Simulation summary

1. Ti2Pd3Au4 [C2/m]: LDA density of electronic states g(E) within roughly 0.4 eV on either side of the Fermi level 0.483 states/eV per atom
2. paratellurite (tellurium dioxide), substitutional Cr impurity at the Te site, on 1 of 8 sublattice sites: PBEsol M_tot per cell 2 μ_B
3. α-SrGeP₂O₈, neutral native P interstitial, supercell size: 48 atoms: HSE06 computed largest gap near EF 2.366 eV, computed HOMO-LUMO gap 2.366 eV, M_tot per cell 1 μ_B, largest local magnetic moment (spin contribution) 0.167 μ_B
4. SrAu2P [I-4m2], (100) surface, 4.3 Å film: PBEsol surface formation energy 0.83 J/m²
5. YS₂ (yttrium disulfide) [P2₁/c, #14], (0 0 1) facet, 15.4 Å thick film: optB86b-vdW (remark: doubtful: it includes the strain energy of another functional's geometry) surface formation energy 1.03 J/m²
6. CoRuCu10 [Cm]: PET-OMat-S (machine-learned potential) heat of formation 0.13 eV/atom
7. Al₆Ge₅ [R-3c, #167], substitutional Mg impurity at the Al site, on 1 of 24 sublattice sites: r2SCAN+D3(BJ)+SOC (remark: doubtful: it includes the strain energy of another functional's geometry) substitution energy E_sub 0.12 eV
8. Fr₂NaAsBr₆ [Fm-3m, #225], substitutional P impurity at the As site, on 1 of 4 sublattice sites: r2SCAN a-axis lattice constant 11.15 Å, ⟨dNN⟩ (dopant site, 6-fold coordination) 2.596 Å, relative change in mean atomic volume -0.679 %
9. Mn3Rh2Se8 [C2/m], Ru substituting for Rh, 1 in 4: MACE-MPA-0 (machine-learned potential) (remark: not the ground state) substitution energy E_sub 0.60 eV
10. In₂Al₂N₃P [Pm, #6], substitutional C impurity at the N site (site 1 of 3), on 1 of 12 sublattice sites: r2SCAN a-axis lattice constant 5.915 Å, cell parameter along the b axis 3.302 Å, lattice parameter c 6.098 Å, ⟨dNN⟩ (dopant site, 4-fold coordination) 2.070 Å, relative change in mean atomic volume -0.966 %
11. Zr₃NbAl₂C₂ [P3m1, #156]: PET-OMAD-S (machine-learned potential) (remark: without LO-TO splitting) maximum zone-center phonon frequency (no LO-TO splitting) 603 1/cm
12. Al₇P₃As₃Sb [Imm2, #44], neutral P vacancy (site 2 of 3), supercell size: 28 atoms: LDA computed HOMO-LUMO gap 0.000 eV